[r2SCAN+rVV10] KEuBr3 (space group Cmcm): electron effective mass along a = 0.37 m₀, electron effective mass along [010] = 1.0 m₀, me* along c = 1.9 m₀
[r²SCAN] HfZrN₂ (space group P6₃/mmc): average Bader volume per Hf atom = 10.5 Å^3, average Bader volume per Zr atom = 13.1 Å^3, average Bader volume per N atom = 12.0 Å^3
[r²SCAN] La2YNi2 (space group Cmmm): formation energy from the elements = -0.20 eV/atom
[r²SCAN] Li2Ag2MgCl6 (space group C2/m): theoretical E_gap = 3.55 eV
[r²SCAN] Sm₂Ti₂O₅S₂ (space group I4/mmm): S NQCC (absolute value) = 1.96 MHz, highest nuclear quadrupole resonance frequency of sulfur = 0.979 MHz
[r²SCAN] La4Ni2Ru (space group I-42d): formation energy from the elements = -0.24 eV/atom
[r²SCAN] NaTlCa₂F₈ (space group Pmmm): closest Tl–F contact distance = 2.21 Å, closest Ca–F contact distance = 2.23 Å, closest Na–F contact distance = 2.39 Å
[r²SCAN] ScGaAl (space group P63/mmc): unscreened Drude plasma energy = 4.66 eV, smallest eigenvalue of the unscreened plasma frequency tensor = 3.89 eV, lowest plasmon energy = 15.05 eV, localised surface plasmon Q factor (−ε1/ε2) for 633 nm light = 0.04, absorptance averaged over the solar spectrum in the opaque limit = 43 %, T_vis of a 10 nm film = 25 %